Computed values

Task: estimate the r2SCAN+SOC result for rhombohedral PbSi7C3Ge5 (R3m).
Answer: calculated energy gap 0.00 eV

Task: estimate the HSE06@PBE result for Sr2BiSbO6 (C2/m).
Answer: calculated energy gap 3.02 eV

Task: estimate the DFT (LDA) result for tetragonal intermetallic MnFe2In (P4/mmm).
Answer: calculated energy gap 0.00 eV

Task: estimate the HSE12 result for Cr3Si-type V3Ge.
Answer: calculated energy gap 0.00 eV
Measurements on V3Ge (Pm-3n) find a band gap of 0 eV (A15, a metal, no gap).

Task: estimate the DFT-PBEsol result for BaCdSeTe (R3m).
Answer: calculated energy gap 1.06 eV

Q: What does DFT (LDA) give for Ti3Mo (Imma)?
A: The calculated energy gap is 0.00 eV.

Task: estimate the HISS result for orthorhombic intermetallic Hf2ZrTi3Sn3 (Amm2).
Answer: calculated energy gap 0.00 eV

Task: estimate the HSEsol result for trigonal Ag3AlGa2S6 (silver aluminum gallium sulfide) (P31c).
Answer: calculated energy gap 2.00 eV

Task: estimate the GW (G₀W₀@r2SCAN) result for triclinic C5H4N2O3Se2 (P-1) (at 2 gigapascals).
Answer: calculated energy gap 3.84 eV

Q: What does r2SCAN+D3(BJ) give for triclinic C6Cl8O4 (P-1)?
A: The calculated energy gap is 2.75 eV.

Task: estimate the HSE06+D3 result for Te2Se (P63mc) (+1.5% uniaxial strain along [0001]).
Answer: calculated energy gap 0.90 eV

Q: What does HSEsol give for cubic intermetallic ZrMn4In (F-43m) (noncollinear tetrahedral spin configuration)?
A: The calculated energy gap is 0.00 eV.

Q: What does DFT-r2SCAN give for LaPd5Al4 (P4/mmm)?
A: The calculated energy gap is 0.00 eV.

Task: estimate the DFT-PBEsol result for hexagonal AlB2 (aluminum boride) (P6/mmm) (+2.4% shear deformation between [11-20] and [1-100]).
Answer: calculated energy gap 0.00 eV

Q: What does DFT-PBEsol give for NbRu5Ge4 (P4/mmm)?
A: The calculated energy gap is 0.00 eV.

Q: What does DFT-HSE06 give for Zn3Al2S5Se (R3) (+3% biaxial strain in the (0001) plane)?
A: The calculated energy gap is 3.13 eV.

Q: What does HSE06+D3 give for CI2Se4 (Pna21)?
A: The calculated energy gap is 2.35 eV.

Q: What does HISS give for TaMoRuCo4Rh (Amm2) (-3% uniaxial strain along [100])?
A: The calculated energy gap is 0.00 eV.

Q: What does PBEsol+DMFT give for orthorhombic intermetallic Mn5In (Cmmm) (+1% [010] uniaxial strain)?
A: The calculated energy gap is 0.00 eV.

Q: What does DD-r2SCANH give for C6N6Se3 (P21/m)?
A: The calculated energy gap is 1.12 eV.

Task: estimate the DFT-HSE06 result for trigonal TiReS4 (titanium rhenium sulfide) (P-3m1) (at 1 gigapascals).
Answer: calculated energy gap 0.00 eV

Task: estimate the DFT-HSE06 result for trigonal Gd2S2Te (P-3m1) (in the Ac2S2Te lattice).
Answer: calculated energy gap 2.14 eV

Q: What does HSE06+D3(BJ) give for rhombohedral C5N4 (R3c)?
A: The calculated energy gap is 7.55 eV.

Task: estimate the DFT-r2SCAN result for L12 FePd3 (magnetic moments reversed on every other (001) plane).
Answer: calculated energy gap 0.00 eV
In experiments on FePd3 (Pm-3m), the band gap is 0 eV (a metal, no gap).

Task: estimate the HSEsol result for trigonal ordered Cs0.5Na2Li0.5Bi (P3m1) (remark: doubtful: the gap is so narrow that the bands may be crossed or inverted).
Answer: calculated energy gap 0.08 eV

Q: What does DFT-HSE06 give for InGa4P2As3 (Imm2) (-3% biaxial strain in the (001) plane)?
A: The calculated energy gap is 1.60 eV.

Task: estimate the DFT-HSE06 result for monoclinic Cs3RhClF5 (Cm).
Answer: calculated energy gap 4.22 eV

Q: What does DFT-HSE06 give for Ti2TaMoC3 (P-1) (+1% biaxial strain in the (010) plane, other dimensions held)?
A: The calculated energy gap is 0.00 eV.

Task: estimate the HSEsol result for triclinic C8H8ClNO6 (P-1).
Answer: calculated energy gap 3.68 eV

Task: estimate the DFT-PBEsol result for tetragonal intermetallic VFeNi2 (P4/mmm) (remark: doubtful).
Answer: calculated energy gap 0.00 eV

Task: estimate the DFT-HSE06 result for SnC9Si2 (P-4m2) (remark: doubtful).
Answer: calculated energy gap 0.40 eV

Task: estimate the PBEsol+DMFT result for tetragonal ordered ScHf0.5Ti0.5RuCo (P4mm) (+2.25% shear deformation between [001] and [110]).
Answer: calculated energy gap 0.00 eV